Simulation summary

amorphous oxide with a metal composition of In:Ga:Zn = 2:2:1, O atom (bonded to 2 Ga and 1 Zn at 1.84 to 2.00 Å), defect-free quenched configuration #3 | LAK on r2SCAN geometries (remark: such values missed their lab check; a learned potential made the glass) | electric quadrupole coupling constant C_Q of the O-17 nucleus 3.97 MHz
amorphous oxide with a metal composition of In:Ga:Zn = 4:1:1, O atom (bonded to 3 In and 1 Zn; 2.92 Å from the defect) at interstitial H (charge -1; as a hydroxyl; nearest metals Zn at 2.3 Å, In at 2.5 Å, In at 2.6 Å, In at 2.6 Å and In at 2.8 Å) | DFT (r2SCAN) (remark: such values missed their lab check; a learned potential made the glass; it may ionize in a larger cell; metals trap two of the electrons, and in HSE06 such forms are almost never as stable as charge +1) | electric quadrupole coupling constant C_Q of the O-17 nucleus 1.56 MHz | ηQ 0.66
wurtzite Al0.75Sc0.25N co-doped with Zn (4.17% of cation sites) and Si (4.17% of cation sites), stress-free, Al32Sc12Si2Zn2N48 SQS supercell, one configuration, monodomain | r2SCAN+rVV10 (remark: not checked against measurements) | elastic constant C11 328 GPa | elastic constant C12 148 GPa | elastic constant C13 129 GPa | elastic constant C33 250 GPa | elastic constant C44 102 GPa
C solute at the 52.2° asymmetric (3 -4 0)/(2 -11 10) boundary, Σ75, in FCC Ir, lowest-energy configuration found, 5.41 solute atoms/nm² | r2SCAN + Landauer transport (remark: this method missed its lab check on pure metals' clean boundaries; the solute changed the boundary's structure) | solute-induced increase in specific grain boundary resistance 0.122 fΩ m² | resistance-area product 0.708 fΩ m² | ⟨R⟩ for electrons impinging from the (3 -4 0) grain 59.2 % | ⟨R⟩ for electrons impinging from the (2 -11 10) grain 58.6 % | ballistic Landauer conductance per unit area 0.8317 ×10¹⁵ S/m²
GeS2 (amorphous), reaction Ge-S + H2O → Ge-OH + H-S of one molecule with one Ge-S bond, for one 2.15 Å Ge–S bond chosen for its low-energy transition state, attacked Ge coordinated by 3 S, leaving S by 2 Ge, Ge–S–Ge angle 105° | PBE0-D3(BJ) on r2SCAN+rVV10 geometries (remark: barely checked against measurements; a learned potential made the glass; probably about 0.2 eV too low, to judge by coupled cluster on molecules; the attacked bond doesn't fully break) | E(TS) − E(free molecule) − E(empty glass) -0.19 eV | reaction barrier measured from the molecule's most stable state beside the bond 1.22 eV
Ru(c-C(CHCH3)CHCHCHCH)* → Ru* + c-C(CHCH3)CHCHCHCH* on Ru(10-11) | harmonic transition-state theory on optB88-vdW//rev-vdW-DF2 (remark: the same calculation in rev-vdW-DF2 missed its lab check on barriers) | log10 of the forward rate coefficient in s⁻¹ at 200 °C 9.4 | log10 of the forward rate coefficient in s⁻¹ at 300 °C 10.0 | log10 of the forward rate coefficient in s⁻¹ at 400 °C 10.4 | log₁₀(k_−1/s⁻¹), reverse step, per site with θ = 1 for each reacting adsorbate, T = 300 °C 8.1
the gas-phase dissociation BCl2(OiPr)⁻ → BCl2⁻ + OiPr | ωB97M-V//ωB97X-D3(BJ) (remark: not checked against measurements; the ion is at best metastable; a dipole-bound anion wouldn't show in this basis) | dissociation energy at 0 K 4.14 eV
the reaction Mo(NH)(CO)3* → MoN(CO)3* + H* on Mo/N-terminated β-Mo2N(001) | harmonic transition-state theory on optB88-vdW//rev-vdW-DF2 (remark: the same calculation in rev-vdW-DF2 missed its lab check on barriers) | log10 of the forward rate coefficient in s⁻¹ at 200 °C -0.5 | log10 of the forward rate coefficient in s⁻¹ at 300 °C 2.0 | log10 of the forward rate coefficient in s⁻¹ at 400 °C 3.7 | log₁₀(k_−1/s⁻¹), reverse step, per site with θ = 1 for each reacting adsorbate, T = 300 °C 2.9
dissociative electron attachment to gas-phase Hf(O)H yielding H⁻ and HfO | B2GP-PLYP-D3(BJ)//ωB97X-D3(BJ) (remark: not checked against measurements) | thermochemical threshold at 0 K 1.61 eV
perovskite BaTiO3 with 2 Ta substituting for Ti and 1 Ba vacancy per 8 formula units, most stable of the configurations tested, unstressed, monoclinic Cm | r2SCAN+rVV10 (remark: not checked against measurements) | proportion of the valence band edge derived from oxygen states 0.99 | titanium character of the conduction-band-edge states 0.67 | tantalum character of the conduction-band-edge states 0.28
B_Rh substitutional defect 0.8 Å beneath the Si-terminated MnP-type RhSi(011) surface, lattice constants ordered b < a < c, boron displaced from the site upon relaxation | rev-vdW-DF2 | height of B relative to the top atomic plane of the clean surface -1.89 Å | B displacement from the ideal lattice site 1.43 Å | distance from the boron atom to its nearest silicon neighbor 2.05 Å | distance from the boron atom to its nearest rhodium neighbor 2.15 Å | partial charge on B from Bader analysis -0.45 e | largest host-lattice atomic displacement u_max 0.23 Å
amorphous In-Ga-Zn oxide (In:Ga:Zn = 3:1:1), Ga atom (neighbours O at 1.83, 1.86, 1.86, 1.93 and 2.15 Å; nearest metal Zn at 2.80 Å; 2.6 Å from the defect) at interstitial H (charge +1; as a hydroxyl; nearest metals Ga at 2.6 Å, In at 2.6 Å, In at 2.6 Å, In at 3.0 Å and Zn at 3.2 Å) | DFT (r2SCAN) (remark: not checked against measurements; a learned potential made the glass; without the cell's charged background, about 0.2 eV higher per unit of positive charge; with the core hole its sign may differ) | initial-state Ga 1s core-level shift (CLS) from the mean Ga binding energy in the defect-free film 0.20 eV | initial-state gallium 1s core-electron binding energy minus that of the same atom without the defect 0.25 eV
amorphous Si3N4 with 4.3 NH2 and 4.3 NH per 100 Å² of surface, reaction N-H* + SiMe3Cl → N-SiMe3* + HCl (SiMe3Cl = chlorotrimethylsilane), 1.16 nm² slab cell, gas phase at 10 Pa | transition-state theory on ωB97M-V//r2SCAN+rVV10 (remark: not checked against measurements; its edge-sharing tetrahedra may be unusually reactive; one patch of a glass that a learned potential made; the adsorbed by-product has given its proton to another atom; the slab has a lower form) | activation energy from the local Arrhenius slope for gaseous product desorption at 250 °C 0.51 eV | 250 °C desorption rate constant of the gaseous product, as log10(k/s⁻¹) 11.1
amorphous In-Ga-Zn oxide (In:Ga:Zn = 2:1:1), O atom (bonded to 2 In and 1 Ga; 3.15 Å from the defect) at interstitial H (charge -1; as H on metal; nearest metals Ga at 1.6 Å, Zn at 2.4 Å, In at 2.7 Å, In at 3.3 Å and In at 3.3 Å) | HSE06 on r2SCAN geometries (remark: such values missed their lab check; a learned potential made the glass; usually not the lowest form at this charge) | electric quadrupole coupling constant C_Q of the O-17 nucleus 5.50 MHz
interstitial H near the interface of amorphous Hf0.5Zr0.5O2 on amorphous SiO2, 4.5 Å into the amorphous Hf0.5Zr0.5O2 from interface 1, bonded to 1 O at charge +2, bonded to 1 Hf + 1 Zr at charge -2 | HISS (remark: one site in one model; shallow levels aren't counted; its depth differs with its charge) | stable charge state at the VBM of amorphous Hf0.5Zr0.5O2 2 e | q at EF = E_CBM of amorphous Hf0.5Zr0.5O2 -2 e
free-standing monolayer 1T-PtSe2 with one Pt vacancy, periodic boundary conditions, 47-atom sheet | HSE06+rVV10 on r2SCAN+rVV10 geometries | highest filled level relative to the vacuum (upper face) -5.63 eV | lowest empty level relative to the vacuum (upper face) -4.49 eV
the intermediate in the aqueous cleavage of the Si-N bond of Si(NH2)3-NH2 (a cluster model of silicon nitride) by water (helped by NH4⁺), 3 further explicit waters, etchant at 1 mol/L, associative path; at this point: adduct | B3LYP-D4/C-PCM | Si–N_LG distance (LG: leaving group) 2.077 Å | new-bond length d(Si–O) 1.758 Å | angle between the newly formed bond and the leaving-group bond 176 deg
oxygen vacancy in TiN(001)/amorphous SiO2/TiN(001) capacitor stack with 1.7 nm⁻² of additional oxygen, N = 8.6×10¹³ cm⁻², a-SiO2 site coordinated to 2 Si, 3.9 Å from the electrode's outermost plane at interface 1 | hybrid DFT (HSE06) (remark: one site in one model; only its sign was checked against measurements) | electron barrier shift (positive for an increase in effective work function) -0.04 eV
Si(100)-(2×1):Cl (one Cl on each dimer atom) with 3.4 Cl per nm² replaced by F, in-plane supercell area: 1.18 nm2 | r2SCAN+rVV10 | mean Bader charge before modification of surface Si bonded to 1 F of the added atoms 0.74 e | final-state mean Bader charge of surface silicon bonded to 1 added F 0.91 e | mean d(Si–Si) of intact back bonds, pre-modification, surface Si receiving 1 added F 2.377 Å | mean Si–Si back-bond length after modification, intact back bonds of surface Si bonded to 1 added F 2.378 Å
the gas-phase reaction PH2(OEt) → PH2(OH) + C2H4 | PBE0-D3(BJ) (remark: not checked against measurements) | ΔH^‡(298 K), single step 252.8 kJ mol⁻¹ | ΔS‡ (298 K, 1 bar), one step 9 J/(mol K)
vanadium on B's site in free-standing monolayer h-BN | r2SCAN+rVV10 (remark: such values missed their lab check) | (+/0) CTL above the VBM 0.73 eV | CTL (+1/0) w.r.t. vacuum -5.31 eV | (0/−) CTL above the VBM 3.74 eV | CTL (0/-1) w.r.t. vacuum -2.30 eV
gas-phase reaction IrCp(CO)(py) → IrCp(py) + CO, py: pyridine | a collision-limit estimate on r2SCAN-D4//PBE0-D3(BJ) (remark: not checked against measurements) | log10(k∞,max/s⁻¹) at 200 °C -1.3 | log10(k∞,max/s⁻¹) at 300 °C 1.9 | log10(k∞,max/s⁻¹) at 400 °C 4.2
wurtzite AlN co-doped with Zn (8.33% of cation sites) and Zr (8.33% of cation sites), stress-free, Al40Zn4Zr4N48 SQS supercell, one configuration, monodomain | r2SCAN+rVV10 (remark: this method missed its lab check) | piezoelectric coefficient d33 7.7 pm/V | piezoelectric coefficient d31 -3.1 pm/V | piezoelectric coefficient d15 -3.2 pm/V | effective piezoelectric coefficient d33,f of a clamped film along c 5.46 pm/V
a-Ga2O3, O atom (bonded to 3 Ga; to 2 Ga without the defect; 3.56 Å from the defect) at interstitial H (charge -1; as a hydroxyl; nearest metals Ga at 2.4 Å, Ga at 2.4 Å, Ga at 2.8 Å, Ga at 3.0 Å and Ga at 3.3 Å) | HSE06 on r2SCAN geometries (remark: such values missed their lab check; a learned potential made the glass; metals trap two of the electrons, and in HSE06 such forms are almost never as stable as charge +1; includes a lasting rearrangement of the glass; the sign means little, as η is near 1) | electric quadrupole coupling constant C_Q of the O-17 nucleus -4.95 MHz